Simulation summary

Within r²SCAN, Ba4SnSiSe8 [Pm] (on the lattice of Ba4SnSiS8) is found to have a total (electronic + ionic) dielectric constant of 13.

SrPbF₆ [Fm-3m] was studied in GGA-PBEsol, where its total (electronic + ionic) dielectric constant equals 5.

Cs2NaAlH6 [Fm-3m] was studied in GGA-PBEsol, where its total (electronic + ionic) dielectric constant equals 9.

RbAlSbH [P3m1] was studied in r²SCAN, where its total (electronic + ionic) dielectric constant equals 9.

Within GGA-PBEsol, BaCaCdSe₃ [Cmcm] (on the lattice of BaCaCdS3) is found to have a total (electronic + ionic) dielectric constant of 13.

Within GGA-PBEsol, Pb₂Cd₂S₃Te [Cm] (remark: doubtful) is found to have a total (electronic + ionic) dielectric constant of 60.

K₃LuBrCl₅ [P1] was studied in GGA-PBEsol, where its total (electronic + ionic) dielectric constant equals 6.

Within GGA-PBEsol, Lu2CN2O2 [P63/mmc] is found to have a total (electronic + ionic) dielectric constant of 12.